{"formula": "HfZrO4", "sg": "Pc, monoclinic", "case": "Au incorporated on the Hf sublattice (Au_{Hf}), polar orthorhombic phase, Hf and Zr in alternate (001) planes, charge -2, spin 1/2, about C1 symmetry, nucleus: Hf with 7 O at 2.05 to 2.26 Å, 3.68 Å from the atom with the most spin", "xc": "hybrid DFT (HSE06)", "net spin within the atom's Voronoi cell [electrons]": 0.003, "Nd↑ − Nd↓ in the atom's PAW sphere [electrons]": 0.002}
{"formula": "reaction Ir(C2H4)2(Cp)* + O* → Ir(C2H4)2* + cyclo[CH(O)CHCHCHCH]* on Ir(111) precovered with 5.0 O per nm²", "case": "1.61 nm² surface supercell", "xc": "harmonic transition-state theory on r²SCAN+rVV10//rev-vdW-DF2", "remark": "the same calculation in rev-vdW-DF2 missed its lab check on clean surfaces' barriers; the path may rise further; only an estimate, as no saddle converged; may be too fast, as any rise to the separated fragments isn't counted", "lg(kf/s⁻¹) at 200 °C, site-normalised, unit coverages": -3.0, "lg(kf/s⁻¹) at 300 °C, site-normalised, unit coverages": -0.1, "lg(kf/s⁻¹) at 400 °C, site-normalised, unit coverages": 2.0}
{"formula": "NbC", "sg": "Fm-3m, cubic", "case": "Au incorporated on the C sublattice (Au_{C})", "xc": "optB86b-vdW on r²SCAN geometries", "remark": "not checked against measurements", "Au impurity formation energy, referenced to bulk Au and diamond [eV]": 4.29}
{"formula": "bare (0001) surface of α-Al2O3", "case": "ordered monolayer of the carboxylic acid C7HF5O2 (R-COOH → RCOO* + H*, R = pentafluorophenyl, H* on a surface anion), Γ = 3.41 molecules nm⁻², 2/cell", "xc": "rev-vdW-DF2", "remark": "this kind of calculation missed its lab check; such tilts were far too large", "average tilt of the tails away from the perpendicular to the surface [degrees]": 34}
{"formula": "polar orthorhombic (Pca21) ZrO2 with La on 12.5% of the cation sites and Mo on 6.25% of the cation sites", "case": "stress-free, one quasi-random Zr26La4Mo2O64 cell, single domain, axis 1 the long one and 3 along the polarization as counted from fluorite", "xc": "DFT (r2SCAN)", "remark": "not checked against measurements", "elastic stiffness constant C44 [GPa]": 62, "elastic stiffness constant C55 [GPa]": 42, "elastic stiffness constant C66 [GPa]": 81}
{"formula": "α-cristobalite SiO2(101) with 4.9 NH2 per nm²", "case": "etch step (*O)3SiF + H2O(g) → (*O)2SiF(OH) + *OH (H2O breaking the Si-O back bond), 1.63 nm² supercell", "xc": "rev-vdW-DF2//r²SCAN+rVV10", "remark": "not checked against measurements; the surface is metastable, as it has a lower form", "reactant adsorption energy (negative if bound) [eV]": -0.47, "relative energy of the product (separated reactants = 0) [eV]": -0.21}
{"formula": "gas-phase protolysis Cu(hfac)(vtms) + HI → Cu(vtms)I + Hhfac", "case": "Hhfac: hexafluoroacetylacetone (enol), hfac: hexafluoroacetylacetonate, vtms: vinyltrimethylsilane, SiC5H12", "xc": "ωB97M-V//ωB97X-D3(BJ)", "remark": "this method missed its lab check on activation energies", "enthalpy of activation at 298 K (singlet pathway, from separated reactants) [kJ mol⁻¹]": 6.6}
{"formula": "reaction Co(acac)3* → Co(CH3C(O)CHC(CH2)O)(acac)2* + H* on Co/Si-terminated CoSi(100) precovered with 10.2 H per nm²", "case": "1.56 nm² cell, acac: acetylacetonate", "xc": "rev-vdW-DF2", "TS C···H distance (bond cleavage) [angstrom]": 1.65, "TS imaginary mode frequency with a frozen slab (absolute value) [cm⁻¹]": 851, "transition-state net Bader charge of the adsorbate [e]": -1.08, "zero-point energy correction to the forward activation energy [eV]": -0.23}
{"formula": "In2O3 (Ia-3) with S on 2.08% of the O sites (9.5×10²⁰ cm⁻³)", "case": "periodic array of neutral dopants, at the undoped r2SCAN lattice, site symmetry 1", "xc": "DFT (r2SCAN)", "remark": "not checked against measurements", "average bond length around S [angstrom]": 2.424, "shortest S nearest-neighbor distance [angstrom]": 2.350, "maximum S–ligand bond length [angstrom]": 2.490, "deviation of the sulfur position from the ideal site [angstrom]": 0.23, "average distance from the original host atom to its nearest neighbors before substitution [angstrom]": 2.188}
{"formula": "TaSi2", "sg": "P6_222, hexagonal", "case": "In incorporated on the Si sublattice (In_{Si})", "xc": "optB86b-vdW on r²SCAN geometries", "remark": "not checked against measurements", "solution energy of In relative to bulk In and bulk Si [eV]": 1.86}
{"formula": "pristine GaP(110)", "case": "reaction Zn (adatom) + Ga (top layer) → Zn (top layer) + Ga (adatom) (incorporation of an adatom), 1.25 nm² surface cell", "xc": "r²SCAN+rVV10", "mean length of the Zn atom's bonds to the host (as an adatom) [Å]": 2.46, "mean length of the Zn atom's bonds to the host (in the top layer) [Å]": 2.35}
{"formula": "ALD surface step RhCl3* + H* → RhCl2* + HCl* on Rh(111) with 11.9 nm⁻² of preadsorbed H", "case": "1.01 nm² surface supercell", "xc": "harmonic transition-state theory on r²SCAN+rVV10//rev-vdW-DF2", "remark": "the same calculation in rev-vdW-DF2 missed its lab check on clean surfaces' barriers; the barrier may be too high, as the path starts above the reactants' lowest state; the barrier may be too low, as DFT didn't follow the whole path; DFT didn't follow the whole path; the slab's lower magnetic state isn't used; may be too fast, as any rise to the separated fragments isn't counted", "lg(kf/s⁻¹) at 200 °C, site-normalised, unit coverages": -4.3, "lg(kf/s⁻¹) at 300 °C, site-normalised, unit coverages": -1.2, "lg(kf/s⁻¹) at 400 °C, site-normalised, unit coverages": 1.0}